Computed values

compound & system & method & remark & mean reaction energy per molecule [eV] & reaction energy of putting back the most weakly held molecule [eV] \\
\hline
amorphous Si3N4 slab terminated by F (4.3 per nm²) and NH (4.3 per nm²) & full inhibitor layer of butanethiol (bound by BuSH → C4H9S* + H*, opening a bond of the surface), 1.16 nm² cell, 1.7 molecules per nm² & ωB97M-V//r2SCAN+rVV10 & r2SCAN+rVV10 missed its lab check on layers' densities and losses; one patch of a glass that a learned potential made; sensitive to the site; the slab has a lower form; this layer may not form & -1.39 & -1.12 \\
clean (110) facet of W & full inhibitor layer of diethyl sulfide (bound by Et2S → C2H5S* + C2H5*), 1.48 nm² cell, 2.7 molecules per nm² & optB88-vdW//r2SCAN+rVV10 & r2SCAN+rVV10 missed its lab check on layers' densities and losses & -2.88 & -2.61 \\
clean (110) facet of Mo & full inhibitor layer of benzaldehyde (bound by benzaldehyde → C7H5O* + ½ H2), 1.54 nm² cell, 2.0 molecules per nm² & optB88-vdW//r2SCAN+rVV10 & r2SCAN+rVV10 missed its lab check on layers' densities and losses & -3.32 & -3.41 \\
amorphous HfO2 with 6.7 OH per nm² & full inhibitor layer of pinacolborane (bound by HBpin + H* → BC6H12O2* + H2), 1.19 nm² cell, 3.3 molecules per nm² & HSE06-D3(BJ)//r2SCAN+rVV10 & r2SCAN+rVV10 missed its lab check on layers' densities and losses; one patch of a glass that a learned potential made; sensitive to the site; the full layer is bonded otherwise than a lone molecule & -1.50 & -1.00 \\